RPBE//r²SCAN+rVV10 run on silicon (100) surface in the 2×1 reconstruction with one hydrogen atom at each end of every dimer, etch step (*Si)2(*SiH)Si(NH2) + H2O(g) → (*Si)2Si(NH2)(OH) + *SiH2 (H2O breaking the Si-Si dimer bond), A_cell = 1.18 nm² (remark: not checked against measurements) finished: energy of adsorption before reaction (negative = favourable) = -0.02 eV, energy of reaction (infinitely separated reactants to product) = -0.29 eV
HSE06-D3(BJ)//r²SCAN+rVV10 with a ωB97M-V cluster correction run on Si0.5Ge0.5(100) (2×1) reconstruction with one Cl on each atom of the dimers, etch step (*Si)SiCl3 + HCl(g) → *SiH + SiCl4(g) (HCl breaking the last Si-Si back bond; once the site has reacted with 2 HCl), 1.22 nm² slab cell (remark: not checked against measurements; includes the strain of a crowded layer; one random arrangement of the alloy) finished: adsorption energy of the reactant in the initial state, negative when bound = -0.17 eV, reaction energy ΔE = E(separated products) − E(separated reactants) = -1.42 eV, E(adsorbed products) − E(separated reactants) = -1.94 eV, desorption energy of the volatile product = 0.52 eV
r²SCAN+rVV10 run on otherwise H-covered Ge(110), reaction Si2H6(g) → SiH3* + SiH3* (dissociative adsorption) at two bonded surface atoms (bare Ge and bare Ge), 1.36 nm² cell (remark: not checked against measurements) finished: ΔE_ads before reaction (negative if bound) = -0.39 eV, E_rxn (product vs. separated reactants) = -1.99 eV
ωB97M-V//r²SCAN+rVV10 run on amorphous SiO2 with 4.1 OH per nm², etch step (*O)SiF3 + HF(g) → *OH + SiF4(g) (HF breaking the last Si-O back bond, with a neighbouring group of the surface as the proton's relay; once the site has reacted with 2 HF), at a site where one Si atom starts bonded to F at 1.56, F at 1.57, F at 1.57, O at 1.60 Å, 1.45 nm² cell (remark: not checked against measurements; one patch of a glass that a learned potential made; one site of one small amorphous model; the surface is metastable, as it has a lower form) finished: adsorption energy of the reactant in the initial state, negative when bound = -0.58 eV, reaction energy ΔE = E(separated products) − E(separated reactants) = -0.17 eV, E(adsorbed products) − E(separated reactants) = -0.46 eV, desorption energy of the volatile product = 0.30 eV